Simulation summary

[HSE06] zinc-blende gallium arsenide, W interstitial, charge +2, spin 1, about C3v symmetry, nucleus: W with 4 Ga at 2.56 to 2.69 Å and 6 As at 2.78 to 2.85 Å, part of the defect and with the most spin (remark: transition-metal guests' couplings missed their lab check; much of the isotropic part may be the PAW potential's error; the PAW potential made test molecules' isotropic parts too large; the orbital term is left out, and may be large; the isotropic part lacks core polarization; in a test radical the isotropic part was over 25% off the all-electron value): principal ¹⁸³W hyperfine coupling constant (smallest in magnitude) = -58.2 MHz, ¹⁸³W A-tensor principal component with the second-largest absolute value = -58.2 MHz, ¹⁸³W principal hyperfine coupling constant of largest magnitude = -88.2 MHz
[HSE06] baddeleyite-type hafnia, W-Sn pair (W(Hf)–Sn(Hf)), charge -2, spin 1, about C1 symmetry, nucleus: W with 7 O at 1.97 to 2.21 Å, part of the defect and with the most spin (remark: transition-metal guests' couplings missed their lab check; much of the isotropic part may be the PAW potential's error; the PAW potential made test molecules' isotropic parts too large; the orbital term is left out, and may be large; the isotropic part lacks core polarization; in a test radical the isotropic part was over 25% off the all-electron value): principal ¹⁸³W hyperfine coupling constant (smallest in magnitude) = -159 MHz, ¹⁸³W A-tensor principal component with the second-largest absolute value = -179 MHz, ¹⁸³W principal hyperfine coupling constant of largest magnitude = -198 MHz